Simulation summary

Within DFT-PBEsol, LiBO2 [Pna21] is found to have a total magnetic moment per atom of 0.0 μ_B/atom. Within r²SCAN+D4, Y3Cl7 [P3m1] is found to have a theoretical monolayer Eg,dir − Eg of 0.00 eV, a single-layer E_vac − E_VBM (E_vac − EF for a metal) of 4.70 eV, a vacuum potential step across an isolated monolayer of 0.18 eV, a theoretical bulk-to-monolayer band-gap widening of 0.20 eV and a 2D magnetization M2D of a freestanding layer of 0 μB per nm². Ca4LiN2F3 [C2/m] was studied in hybrid DFT (HSE06), where its theoretical energy gap equals 3.3 eV. Within DFT (r2SCAN), MoWAs2Se2 [Amm2] is found to have an average volume per atom of 20 Å^3/atom.